Computed values

We ran r2SCAN ΔSCF on r2SCAN+rVV10 geometries on an N atom (in C9H24HfN3; bonded to 2 C and Hf; accepting an H bond from O) of the adsorbed product of the step O-H* + Hf(NEtMe)4 → O-Hf(NEtMe)3* + HNEtMe on amorphous SiO2 with 4.1 OH per nm² (coverage 0.69 per nm²) (remark: its lab check passed, but had no case like this; one small patch, and a learned potential made the glass; the surface is metastable, as it has a lower form; the product may have lower forms) and found that its EB(N 1s) (adsorbate-free surface E_vac = 0, calibrated to one experimental line) is 403.67 eV.
We ran r2SCAN ΔSCF on r2SCAN+rVV10 geometries on an N atom (in C6H18HfN3; bonded to 2 C and Hf; N-C 1.45 Å, N-Hf 2.02 Å) of the adsorbed product of the step N-H* + Hf(NMe2)4 → N-Hf(NMe2)3* + HNMe2 on a-Si3N4 surface at coverages of 4.3 nm⁻² for NH2 and 4.3 nm⁻² for NH (adsorbed at a surface density of 0.86 × 10¹⁴ per cm²) (remark: its lab check passed, but had no case like this; one small patch, and a learned potential made the glass; the surface is metastable, as it has a lower form; the product may have lower forms) and found that its EB(N 1s) (adsorbate-free surface E_vac = 0, calibrated to one experimental line) is 402.21 eV, its N 1s binding energy shift relative to the substrate peak is 1.19 eV, its initial-state contribution to the N 1s core-level shift relative to the substrate peak is 1.01 eV and its ΔBE_final(N 1s) vs. substrate peak is 0.18 eV.